DFT results

[r2SCAN meta-GGA] trigonal Am2O2(CN2) (P-3m1, #164): formation energy from the elements = -1.94 eV atom⁻¹
[r2SCAN+rVV10] La2P (Fm-3m), (110) surface: work function Φ = 2.84 eV
[r2SCAN] ZnTe doped to 10^15.87 atoms/cm³ with sodium and to 10^16 atoms/cm³ with chlorine (grown at 475 °C, anion share 0.45) (remark: an upper limit): log₁₀ of the solute saturation concentration in cm⁻³ = 10.00
[r2SCAN meta-GGA] cubic KTlSiF6 (F-43m, #216): magnetic moment = 0.00 μB per atom
[HSE06 hybrid DFT] BaAs4O6Te (P6/mmm): theoretical band-gap energy = 1.34 eV
[PBE-D4] Cd(pyrazine)(triazine)GeF6: pore limiting diameter (PLD) = 3.97 Å, CO2 binding energy = 45.7 kJ/mol, C2H2 binding energy = 47.1 kJ/mol, Xe binding energy = 36.6 kJ/mol
[r2SCAN+rVV10] trigonal Ba2ThN2 (P-3m1, #164): formation energy from the elements = -1.12 eV atom⁻¹
[r2SCAN meta-GGA] monoclinic Tc2P3 (C2/m, #12): theoretical band-gap energy = 0.00 eV
[PBEsol] MgO: MgO with 2 B, 1 C and 2 O added, and 2 Mg removed, structure 9f3be7: energy change from the start = 0.99 eV
[DFT-LDA] monoclinic Mg2Pt2GeSi (P2_1/m, #11): magnetic moment = 0.00 μB per atom
[DFT (PBE)] C49 titanium disilicide, (130) surface plane: work function Φ = 4.28 eV; vs experiment: TiSi2 (Fddd): work function = 4 eV
[r2SCAN+D4] ThTeF2 (Pmc21): magnetic moment = 0.00 μB per atom